{"compound": "ErWC₂", "space_group": "Pnma, orthorhombic", "system": "positive charge carriers (holes)", "method": "r2SCAN with spin–orbit coupling", "remark": "The undoped crystal's own electrons and holes change the coefficient by 10 μV/K or more up to 10²¹ per cm³ at 300 K, up to 10²¹ at 600 K and up to 10²¹ at 900 K, and the second set's often at heavier doping and lower temperature too. Those values, of which some even have their sign reversed, hang on the overlap, and on giving electrons and holes the same relaxation time. r2SCAN can close a real gap", "Seebeck coefficient (1e+18 cm⁻³ doping, 300 K) [uV/K]": -2, "Seebeck coefficient (1e+19 cm⁻³ doping, 300 K) [uV/K]": -2, "Seebeck coefficient (1e+20 cm⁻³ doping, 300 K) [uV/K]": -2, "Seebeck coefficient (1e+21 cm⁻³ doping, 300 K) [uV/K]": -3}
{"compound": "RbLi(NH₂)₂", "space_group": "Pnma, orthorhombic", "system": "conduction-band electrons", "method": "HSE06 with spin–orbit coupling", "Seebeck coefficient (1e+18 cm⁻³ doping, 300 K) [uV/K]": -397, "Seebeck coefficient (1e+19 cm⁻³ doping, 300 K) [uV/K]": -207, "Seebeck coefficient (1e+20 cm⁻³ doping, 300 K) [uV/K]": -67}